DFT results

HfTiNi2Cu2Ga2 in #115, neutral Ga_Ti, relative to the pure elements, supercell of 32 atoms | r2SCAN+SOC (remark: doubtful: it includes the strain energy of another functional's geometry) | defect formation enthalpy ΔHf 1.56 eV
B3P2As in #25, Ge_B (site 2 of 4), 1 in every 12 substituted | r²SCAN | lattice parameter along the a axis 3.317 Å | unit-cell parameter b 10.01 Å | length of lattice vector c 4.654 Å | ⟨dNN⟩ (dopant site, 4-fold coordination) 2.268 Å | change in average atomic volume 4.731 %
LiYCu2P2, (10-10) film, about 14 Å thick | rMS-RPBEl | vacuum work function 4.39 eV
Ti4IrCo in #123 | r2SCAN+rVV10 (remark: doubtful: it includes the strain energy of another functional's geometry) | ΔHf -0.52 eV atom⁻¹
Co4GaAl3 in #47, neutral V_Co (next to 4 Al and 4 Ga), relative to the pure elements, supercell of 32 atoms | HSE (remark: doubtful: it includes the strain energy of another functional's geometry) | defect formation enthalpy ΔHf 0.42 eV
CaHfNi2 in P4/mmm | SCAN (remark: doubtful: it includes the strain energy of another functional's geometry) | ΔHf -0.32 eV atom⁻¹
Hf4TiZn5 in P4/mmm, (110) surface, 9.1 Å film | GGA-PBEsol | surface energy per unit area 2.01 J/m^2
LuVO3 in Pnma, (100) surface, 11.1 Å film | r²SCAN | surface energy per unit area 1.58 J/m^2
Ba2CuO3 in #71, As_Cu, 1 in every 5 substituted | GGA-PBEsol | DOS within ~0.4 eV of EF 0.110 states/eV per atom
CaTi2O4-type MgAl2O4, W_Mg, 1 in every 6 substituted | r²SCAN | M_tot per cell 2 Bohr magnetons | maximum spin magnetic moment on a single atom 1.104 Bohr magnetons
FeCo3Pt in P21/m | EAM (force field) | lowest optical phonon frequency at Γ (imaginary shown as negative) 91.83 cm-1
RuNi4Si10 in #12, Co_Ni (site 2 of 2), 1 in every 12 substituted | HSE | energy of substitution -0.20 eV
GaAl2N2P in #1, Sn_Al (site 3 of 4), 1 in every 8 substituted | r²SCAN | lattice parameter along the a axis 3.420 Å | unit-cell parameter b 5.529 Å | length of lattice vector c 9.159 Å | ⟨dNN⟩ (dopant site, 3-fold coordination) 2.248 Å | change in average atomic volume 3.994 %
CdZn4Te5 in Cm | bond-order (force field) | compression modulus 51 GPa
CsKZn2As2 in #164 | r2SCAN+D4+SOC (remark: doubtful: it includes the strain energy of another functional's geometry) | ΔHf -0.56 eV atom⁻¹
TaW3Mo2N6 in #156 | r2SCAN+D3(BJ) | DOS within ~0.4 eV of EF 0.635 states/eV per atom
RuIrCu2Al8 in #21, Ga_Al (next to 11 Al, 2 Cu, 1 Ir and 1 Ru), 1 in every 24 substituted | GGA-PBEsol | DOS within ~0.4 eV of EF 0.384 states/eV per atom
Nb2Mo3 in P4/mmm, neutral Mo vacancy (site 2 of 4), 40-atom cell, Mo-rich | r2SCAN+rVV10 (remark: doubtful: it includes the strain energy of another functional's geometry) | defect formation enthalpy ΔHf 3.25 eV
NaPSe3(010) in #12, 11.5 Å thick layer | r²SCAN | electron affinity χ 3.26 eV
Pd8SbP2 in #12 | LDA | DOS within ~0.4 eV of EF 0.396 states/eV per atom
YAuIn in #157, neutral V_Au (next to 6 In and 3 Y), relative to the pure elements, supercell of 27 atoms | r²SCAN | defect formation enthalpy ΔHf 1.66 eV
NaCuTiS3 in Pnma, Ni substituting for Cu, 1 in 8 | r²SCAN | M_tot per cell 1 Bohr magnetons | maximum spin magnetic moment on a single atom 0.738 Bohr magnetons
beta-Si3N4 in P63/m, Au substituting for Si, 1 in 18 | BEEF-vdW | M_tot per cell 0.999 Bohr magnetons | maximum spin magnetic moment on a single atom 0.263 Bohr magnetons
Sc2GeO5 in #15 | MACE-MPA-0 (machine-learned potential) | isotropic shear modulus μ (Hill approximation) 61.18 GPa | Hill-averaged Young's modulus 159.8 GPa | Poisson's ratio (Hill) 0.306 | aggregate compressional wave velocity VP 7.528 km s⁻¹ | aggregate shear-wave velocity VS 3.980 km s⁻¹ | elastic-constant Debye temperature TD 562.8 K
Cd3Hg2Se2Te3 in #8 | PET-MAD-S 1.6 (machine-learned potential) | ΔHf -0.47 eV atom⁻¹
Ca4Mg6Zn3In in P1 | PET-MAD-S 1.6 (machine-learned potential) | aggregate shear-wave velocity VS 2.494 km s⁻¹ | elastic-constant Debye temperature TD 282.6 K
Rb2CoI4 in #11, neutral Co_i, 28-site supercell | r²SCAN | M_tot per cell 13 Bohr magnetons | maximum spin magnetic moment on a single atom 2.450 Bohr magnetons
Sc4ZrNi5 in #123 | optPBE-vdW | DOS within ~0.2 eV of EF 0.824 states/eV per atom
In3Se4 in #166, Co_In (3-fold site), 1 in every 12 substituted | HSE | DOS within ~0.4 eV of EF 0.146 states/eV per atom | spin polarisation near the Fermi level -6.10 % | M_tot per cell 2.768 Bohr magnetons | maximum spin magnetic moment on a single atom 2.585 Bohr magnetons
SrZn3(100) in #59, 4.3 Å thick layer | PET-OMAD-S (machine-learned potential) | surface energy per unit area 0.79 J/m^2
G-phase MnAl12, vanadium-for-manganese substitution, 1 in every 4 substituted | MS-B86bl (remark: doubtful: it includes the strain energy of another functional's geometry) | energy of substitution 0.02 eV
Y2VIr3 in #166, Mo_V, 1 in every 4 substituted | GGA-PBEsol | DOS within ~0.4 eV of EF 0.592 states/eV per atom